Calculated properties

monoclinic Al2TeSSe [Cc] was studied in WC, where its ΔE_mix vs. I41md Al2S2Se and I41md Al2Te2Se equals -4.183 meV/atom.